Within ωB97M-V//r²SCAN+rVV10, the reaction AsH2C(CH3)3(g) + CH3* → AsHC(CH3)3* + CH4(g) (exchange with a surface group; the molecule's H atom bonds to the surface group's C atom, and the rest of the molecule stays on the surface) at a surface Al atom on otherwise adsorbate-free AlSb(110) surface (with an H-terminated Sb neighbour, 1.61 nm² supercell) (remark: not checked against measurements) is found to have an adsorption energy of the reactant before it reacts (negative values mean binding) of -1.32 eV, an energy of the separated products relative to the separated reactants of -0.80 eV, a reaction energy ΔE, separated reactants → adsorbed products (before desorption) of -1.09 eV and an energy of desorption of the gaseous product of 0.30 eV.
the gas-phase reaction SiCl3(CH2CH2CH3) + SiF(OSiH3)3 → SiFCl2(CH2CH2CH3) + SiCl(OSiH3)3 (second reactant: a molecular model of a fluoride; surface modeled: silica) was studied in ωB97X-D3(BJ), where its entropy of reaction at 298 K and 1 bar equals 15.9 J/(mol K).
La on Hf's site in HfO2 in Pca21 (charge 0, spin 1/2, about C1 symmetry, nucleus: O with 1 O at 2.08 Å, 2 Hf at 2.09 to 2.10 Å and 1 La at 2.32 Å, with the most spin) was studied in DD-PBE0 on HSE06 geometries (remark: a lower, rearranged state exists; the electron may be partly the host's own), where its ¹⁷O isotropic hyperfine coupling constant equals -53.7 MHz, its axial component of the ¹⁷O hyperfine tensor, (A∥ − A_iso)/2 equals -85.7 MHz, its e²qQ/h for ¹⁷O equals -8.83 MHz and its net spin within the atom's Voronoi cell equals 0.518 electrons.
Within r²SCAN+rVV10, the etch step *Ru + *F → RuF(g) (the Ru is an adatom, and takes F from the terrace) on Ru(10-10) with 1.1×10¹⁴ F/cm² on its terrace (lateral cell area of 0.92 nm²) (remark: not checked against measurements; r2SCAN+rVV10's magnetism here may be an artefact; the open-shell product is less sure; the saddle may be that of another motion) is found to have an overall barrier including desorption (largest rise from any state to a later one) of 5.94 eV.
the silyl-transfer reaction IrCl3 + SiH2Cl2 → Ir(SiHCl2)Cl2 + HCl in the gas phase was studied in transition-state theory with Eckart tunneling on CCSD(T)//ωB97X-D3(BJ) (remark: not checked against measurements; a large T1 diagnostic; overstated, as the saddle lies below the reactants; strong spin-orbit coupling is left out; its basis overbinds saddles with such heavy atoms, so the barrier is probably too low), where its log₁₀ of the second-order rate constant (cm³ molecule⁻¹ s⁻¹) in the infinite-pressure limit at 100 °C equals -9.6, its log₁₀ of the second-order rate constant (cm³ molecule⁻¹ s⁻¹) in the infinite-pressure limit at 200 °C equals -9.6, its log₁₀ of the second-order rate constant (cm³ molecule⁻¹ s⁻¹) in the infinite-pressure limit at 300 °C equals -10.0 and its log₁₀ of the second-order rate constant (cm³ molecule⁻¹ s⁻¹) in the infinite-pressure limit at 400 °C equals -10.6.
F-43m BAs with [S_As] = 2.3×10²¹ cm⁻³ (6.25% of As sites) (periodic charge-neutral doping, pristine r2SCAN lattice constants, SOC not included) was studied in r2SCAN meta-GGA (remark: not checked against measurements), where its E_F − E_C (undoped host with the same number of electrons in jellium) equals 0.442 eV.
Within r2SCAN meta-GGA, a Ga atom (bonded to 4 O; to 5 O without the defect; 3.08 Å from the defect) at an O vacancy holding one H (charge -1; as H on metal; the missing O was bonded to 1 Ga and 3 Zn; nearest metals Ga at 1.6 Å, Zn at 1.8 Å, Zn at 2.1 Å, Zn at 2.7 Å and Ga at 3.2 Å) in amorphous gallium zinc oxide with an atomic Ga:Zn ratio of 1:5 (remark: such values missed their lab check; a learned potential made the glass; metals trap two of the electrons, and in HSE06 such forms are almost never as stable as charge +1) is found to have a C_Q (e²qQ/h) of ⁷¹Ga of -17.0 MHz and an electric field gradient asymmetry parameter of 0.74.
Within HSE06 ΔSCF on r²SCAN+rVV10 geometries, an F atom (in C5HF6O2; bonded to C; one of 6 alike) of reacted hexafluoroacetylacetone (enol) (split into C5HF6O2 (on Zn) and H (on O)) on fluorinated wurtzite ZnO(10-10) with 11.9 F per nm² (θ = 0.75 nm⁻²) (remark: not checked against measurements; the surface is metastable, as it has a lower form; other products may be lower) is found to have a core-level F 1s binding-energy shift relative to F bonded to C in gaseous Hhfac, a mean over 6 such atoms of -0.40 eV.
Within HSE06-D3(BJ)//r²SCAN+rVV10 with a ωB97M-V cluster correction, the etch step (*Ge)(*Si)GeH2 → the surface without it + GeH2(g) (GeH2 leaving; once the site has reacted with 1 H2) on H/Si0.5Ge0.5(100)-(2×1) at a coverage of one H on each dimer atom (at the Ge that starts bonded to H at 1.53, H at 1.54, Si at 2.39 and Ge at 2.43 Å, whose 2.39 Å bond breaks, whose 2.43 Å bond breaks, 1.22 nm² cell) (remark: r2SCAN+rVV10 missed its lab check on desorption; one random arrangement of the alloy) is found to have a reaction energy ΔE with the products at infinite separation of 4.24 eV.
Within HISS, interstitially incorporated O close to where an amorphous Al2O3 film meets a single layer of MoS2 (0.4 Å into the monolayer MoS2 from interface 1, bonded to 1 S at charge 0, bonded to 2 Al + 1 H at charge -2) (remark: one site in one model; one charge is only metastable; includes a wider rearrangement of the stack; the defect moves or rebonds away from this site; not converged with the cell's size; its depth differs with its charge; the same calculation in HSE06 missed its lab check) is found to have a Fermi level at the 0/-1 charge-state crossover, relative to the monolayer MoS2 VBM of 3.64 eV and a Fermi level at the 0/-2 charge-state crossover, relative to the monolayer MoS2 VBM of 2.51 eV.
Within ωB97M-V/C-PCM//B3LYP-D4, germanium–hydrogen bond scission in GeH3-H on reaction with NH2O⁻ under aqueous conditions (3 additional explicit waters, etchant concentration 1 mol/L, direct mechanism with no adduct formation, alternative to the lowest-energy path located) (remark: this method missed its lab check; ωB97M-V's barriers for Ge and SiGe are far above those from measured etch rates) is found to have a Δ‡G at 25 °C (greatest increase from the reactants or any preceding local minimum) of 127.0 kJ mol⁻¹.
the reaction SiCl2* → SiCl* + Cl* on Rh(100) was studied in harmonic transition-state theory on optB88-vdW//rev-vdW-DF2 (remark: the same calculation in rev-vdW-DF2 missed its lab check on barriers; the saddle is mainly another motion than the bond's breaking), where its log10(k_1/s⁻¹), forward step, T = 200 °C equals 9.9, its log10(k_1/s⁻¹), forward step, T = 300 °C equals 10.4, its log10(k_1/s⁻¹), forward step, T = 400 °C equals 10.7, its base-10 logarithm of the per-site reverse rate constant in s⁻¹ at 300 °C and unit coverages equals -0.4 and its log10 of the reactive sticking probability at 300 °C equals 0.0.
solid Zr(C11H23N2)(C5Me5)Cl2 (C11H23N2 has SMILES CCN=C([N-]C(C)(C)C)C(C)(C)C) (molecular solid with P21/c symmetry, 8-formula-unit primitive cell, idealized ordered version of a disordered crystal) was studied in rev-vdW-DF2, where its calculated density equals 1.398 g/cm³ and its lattice parameter along the unique axis equals 18.595 Å.
Within RPBE//r²SCAN+rVV10, the etch step (*N)3SiF + HF(g) → (*N)2SiF2 + *NH (HF breaking the Si-N back bond, with a neighbouring group of the surface as the proton's relay) on amorphous Si3N4 with 4.3 NH2 and 4.3 NH per nm² (at the Si that starts bonded to F at 1.61, N at 1.74, N at 1.74 and N at 1.75 Å, whose 1.74 Å bond breaks, 1.16 nm² cell) (remark: r2SCAN+rVV10 missed its lab check on barriers; a higher saddle may lie on the way; a proton is already shared or passed in the adsorbed state; its edge-sharing tetrahedra may be unusually reactive; one patch of a glass that a learned potential made; one site of one small amorphous model; the saddle covers only a later part of the step; the surface is metastable, as it has a lower form) is found to have a ΔE‡ relative to the adsorbed reactants of 2.06 eV.
near-interface Si dangling bond (back bonds: 2 Si, 1 O) in Al2O3 on Si(001) (0.6 Å into the Si from interface 1, the upper (001) face of Si against Al2O3, total charge 0, reaction: Si-H → bare Si + H on a nearby anion) was studied in HSE06 hybrid DFT (remark: one path at one site in one model; the products have a lower arrangement; this method missed its lab check), where its barrier height for the reverse reaction equals 0.25 eV and its total-energy change from initial to final state equals 1.72 eV.
Within DD-RSH-CAM, a Ge-for-Te substitution (Ge(Te)) in ordered Mg0.75Cd0.25Te in P-43m (alloy with ordered site occupancies) is found to have a 300 K emission peak width (FWHM) for capture of a VBM hole by the -1 charge state of 0.40 eV.